Simulation summary

La2AuGe in P21/m, neutral La-on-Au antisite, 32-atom cell, from the pure elements; MACE-MPA-0 (machine-learned potential); formation energy E_f: 2.05 eV
Li2CrF6 in P4_2/mnm; r2SCAN; max. atomic spin moment m_s: 1.728 μB
Cs2AuH5 in I4mm, Rb substituting for Cs, 1 in 8; HSE06 (remark: doubtful); computed largest energy gap near the Fermi level: 2.284 eV
D019 Ti3In; r2SCAN; density of electronic states g(E) within roughly 0.4 eV on either side of the Fermi level: 1.077 states/eV per atom
α-Ga2O3 in R-3c, V substituting for Ga, 1 in 16; HSE06 (remark: doubtful); computed largest energy gap near the Fermi level: 3.020 eV [experimental value: undoped Ga2O3 (α, corundum, R-3c): band gap = 5.1 eV]
gadolinium fluorosulfide in P4/nmm; r2SCAN; max. atomic spin moment m_s: 6.968 μB
VAu(010) surface in P2_1/m, 6.9-Å-thick slab; HSEsol+SOC; computed VBM–CBM gap: 0.00 eV
ScNi8P2(001) surface in C2/m, 20.2-Å-thick slab; vdW-DF-cx; density of electronic states g(E) within roughly 0.2 eV on either side of the Fermi level: 0.701 states/eV per atom
AuAg3In2 in P3m1; HISS; density of electronic states g(E) within roughly 0.4 eV on either side of the Fermi level: 0.264 states/eV per atom
ordered Al0.625In0.125Ga0.25Sb0.5As0.5 in P1; r2SCAN; directional harmonic mean hole mass ⟨1/m_h*⟩⁻¹: 0.230 m₀; mixing energy relative to Al5Ga3Sb4As4 and Al5In3Sb4As4 in the Cm structure: 5.662 meV atom⁻¹
PdCd(110) surface in P4/mmm, 4.2-Å-thick slab; mBEEF; E_vac − E_F: 4.25 eV
SrGa2Te4 in Cccm, Ag at the Sr position (Ag_Sr), 1 in every 4 substituted; HSE06; substitutional energy: 4.81 eV